Calculated properties

Compound; System; Functional; Remark; Lower limit of log10 of the uptake rate on Mo(110) over that on chlorinated HfO2 (250 °C); Lower limit of log10 of the uptake rate on Mo(110) over that on chlorinated HfO2 (400 °C); Lower limit of log10 of the uptake rate on Mo(110) over that on chlorinated HfO2 (550 °C); Upper limit of log10 of the uptake rate on Mo(110) over that on chlorinated HfO2 (250 °C); Upper limit of log10 of the uptake rate on Mo(110) over that on chlorinated HfO2 (400 °C); Upper limit of log10 of the uptake rate on Mo(110) over that on chlorinated HfO2 (550 °C)
bare Mo(110) versus chlorinated monoclinic HfO2(-111), with 2.3 terminal Cl and 6.9 bridging Cl per nm²; initial uptake of MoO2Cl2 with no inhibitor, precursor pressure of 10 Pa; transition-state theory on optB88-vdW//r²SCAN+rVV10 (no better than guessing on published processes); "r2SCAN+rVV10 missed its lab check on sticking probabilities; first steps on ideal surfaces, not a film's selectivity; the limits are for a further step that takes 1 s or no time; this approach missed its lab check on selectivity; uptake on Mo(110) may be too high"; 7.5; 6.9; 6.5; 13.5; 14.3; 14.8